Calculated properties

Compound	Space group	Method	Y 4d partial density of states at the Fermi level per eV per Y atom	Mn 3d partial density of states at the Fermi level per eV per Mn atom	Co 3d partial density of states at the Fermi level per eV per Co atom	Si 3p partial density of states at the Fermi level per eV per Si atom
YMnCoSi2	I-4m2, #119	DFT-r2SCAN	0.41	0.54	1.04	0.24